DFT results

the gas-phase dissociative ionization e⁻ + SiH3(NSi2H6) → SiH2(NSi2H6)⁺ + H + 2 e⁻; ωB97M-V//ωB97X-D3(BJ) (remark: not checked against measurements); thermochemical threshold at 0 K: 10.40 eV
substitutional C on the Si site at the CoSi2(111)/3C-SiC(111) coincidence interface (both sides Si-terminated), substituting on the most compressed Si site, one solute atom per 1.10 nm², matched at 9:13 surface cells, rotated by 13.9°, SiC strained by 1.5% and 1.5%; r²SCAN (remark: not checked against measurements; an idealized interface, with no sites tried inside the SiC); impurity segregation energy with respect to a substitutional lattice site in bulk CoSi2 (negative if bound): 0.80 eV
t-HfO2:Gd (P42/nmc) with 12.5% Gd on the cation sublattice and 3.12% charge-compensating V_O on the O sublattice, clamped to the polar phase's (001) plane at 0% biaxial strain, in its own lowest orientation, one quasi-random Hf28Gd4O62 cell; r²SCAN+rVV10 (remark: not checked against measurements; the tetragonal cell is distorted, and is tetragonal only on average); pseudocubic short-axis length: 5.065 Å; intermediate pseudo-cubic cell parameter: 5.118 Å; longest edge of the pseudocubic cell: 5.256 Å
bare a-InGaZnO4, Zn atom (in C2H5Zn; bonded to C, and to 2 O of the surface) of reacted ZnEt2 (split into C2H5Zn (on O) and C2H5 (on In)), coverage 0.86 per nm²; HSE06 ΔSCF on r²SCAN+rVV10 geometries (remark: its lab check passed, but had no case like this; one small patch, and a learned potential made the glass; other products may be lower); E_B(Zn 2p3/2) − E_B(substrate Zn 2p3/2): -0.04 eV
amorphous Ga-Zn oxide (Ga:Zn = 5:1), O atom (bonded to 3 Ga; 3.26 Å from the defect) at an O vacancy holding one H (charge -1; as H on metal; the missing O was bonded to 3 Ga; nearest metals Ga at 1.6 Å, Ga at 1.8 Å, Ga at 2.1 Å, Ga at 3.4 Å and Ga at 3.4 Å); r²SCAN (remark: not checked against measurements; a learned potential made the glass; metals trap two of the electrons, and in HSE06 such forms are almost never as stable as charge +1; without the cell's charged background, about 0.2 eV higher per unit of positive charge; with the core hole its sign may differ); initial-state contribution to the O 1s binding energy shift from the average over O atoms in the defect-free film: 0.63 eV; initial-state O 1s core-level binding energy shift relative to the same atom in the defect-free structure: -0.04 eV
I in place of one Ir atom 2.2 Å below the stepped Ir(211) surface; RPBE on rescaled rev-vdW-DF2 geometries (remark: the same calculation in rev-vdW-DF2 missed its lab check on pure metals; metastable, as a structure with a displaced host atom lies over 1 eV lower); incorporation energy of I in place of Ir (I supplied by gaseous HI minus ½ H2, displaced atom going to crystalline Ir): 4.44 eV; energy change on moving the impurity to this site from an equivalent site 4.6 Å below the surface: -0.63 eV
amorphous phase of In-Ga-Zn-O with 10:1:1 cation stoichiometry, In atom (with a share of the trapped electrons; neighbours O at 2.13, 2.14 and 2.19 Å; nearest metal In at 3.00 Å; 2.39 Å from the defect) at interstitial H (charge -1; as a hydroxyl; nearest metals In at 2.4 Å, In at 2.5 Å, In at 2.6 Å, In at 2.7 Å and In at 2.9 Å); HSE06 ΔSCF on r²SCAN geometries (remark: not checked against measurements; a learned potential made the glass; the structure isn't a minimum in HSE06; it may ionize in a larger cell; metals trap two of the electrons, and in HSE06 such forms are almost never as stable as charge +1; includes a lasting rearrangement of the glass; without the cell's charged background, about 0.2 eV higher per unit of positive charge); XPS chemical shift ΔE_b of the In 3d level relative to its mean in the defect-free film: -0.30 eV
Ru/Si-terminated RuSi(110) (CsCl structure) with one Si atom at a depth of 4.2 Å replaced by Ge; rev-vdW-DF2; vertical position of Ge above the clean surface's outermost atoms: -4.21 Å; Ge offset from the lattice site: 0.00 Å; nearest-neighbor Ge–Ru distance: 2.52 Å; nearest-neighbor Ge–Si distance: 2.94 Å; Bader charge on Ge: 0.43 e; largest shift in a host atom's position: 0.05 Å
c-Ge (Fd-3m) at a substitutional P doping level of 6.8×10²⁰ cm⁻³ (atomic fraction 1.56%), periodic array of neutral dopants, at the undoped r2SCAN lattice, no spin-orbit coupling, conduction band edge taken at L; HSE06 on r²SCAN geometries (remark: this method missed its lab check); Burstein–Moss shift of the undoped host at the same electron concentration in the rigid-band approximation: 0.461 eV; rigid-band conductivity effective mass of the pure host at the same free-electron density: 0.167 m_e; unscreened plasma energy E_p for an equal density of conduction electrons in the frozen band structure of the undoped crystal: 2.37 eV
amorphous phase of In-Ga-Zn-O with 1:3:6 cation stoichiometry, Zn atom (bonded to 5 O at 1.93 to 2.39 Å), defect-free, quenched sample 1; r²SCAN (remark: such values missed their lab check; a learned potential made the glass); C_Q (e²qQ/h) of ⁶⁷Zn: 22.3 MHz; quadrupolar asymmetry: 0.59
gas-phase dissociative ionization e⁻ + TeH(NMe2) → TeH + NMe2⁺ + 2 e⁻; r²SCAN-D4//ωB97X-D3(BJ) (remark: not checked against measurements; a ground state's spin is unsure; the ion is taken intact, though it has a lower isomer); thermochemical threshold at 0 K: 10.05 eV
gaseous Mo(HCOO)Cl3; PW6B95-D3(BJ)//ωB97X-D3(BJ) (remark: the singlet is spin-contaminated, so the true gap may be twice this); singlet–triplet gap (E_S − E_T): 33.5 kJ mol⁻¹
amorphous In-Ga-Zn oxide (In:Ga:Zn = 5:1:6), O atom (neighbours Ga at 1.87 Å (which has 4 O), Zn at 2.06 Å (4 O), In at 2.16 Å (6 O), In at 2.26 Å (5 O)), defect-free, quenched sample 2, 1 eV broadening, energy scale calibrated to ZnO's measured peak; r²SCAN with half a core hole (remark: not checked against measurements; a learned potential made the glass); absolute height of the 1st of 3 peaks in the oxygen K-edge absorption spectrum: 0.90 Mb; absolute height of the 2nd of 3 peaks in the oxygen K-edge absorption spectrum: 0.89 Mb; O K-edge NEXAFS cross section at the 3rd of 3 maxima: 1.07 Mb
HF adsorbed on hydroxylated hexagonal La2O3(0001), with 10.0 OH per nm², coverage 0.83 per nm², intact; HSE06-D3//r²SCAN+rVV10 (remark: not checked against measurements; one of several forms of this termination; the surface is metastable, as it has a lower form; at best metastable, as a reacted form is lower in r2SCAN+rVV10); binding energy to the surface (negative if bound): -1.05 eV
gas-phase reaction TiF3 → TiF2 + F; a collision-limit estimate on ωB97M(2)//PBE0-D3(BJ) (remark: not checked against measurements); log10 of the upper limit to the high-pressure-limit rate constant (s⁻¹) at 200 °C: -50.9; log10 of the upper limit to the high-pressure-limit rate constant (s⁻¹) at 300 °C: -39.0; log10 of the upper limit to the high-pressure-limit rate constant (s⁻¹) at 400 °C: -30.7
SiMe3Cl adsorbed on bare bixbyite In2O3(111), coverage 0.56 per nm², intact; HSE06-D3//r²SCAN+rVV10 (remark: not checked against measurements; at best metastable, as a reacted form is lower in r2SCAN+rVV10); binding energy to the surface (negative if bound): -1.06 eV